| Formula | Space group | System | Method | Calculated Eg [eV] |
|---|---|---|---|---|
| PoSe3 | Im-3m | +0.75% (001) biaxial strain | MS0 | 0.00 |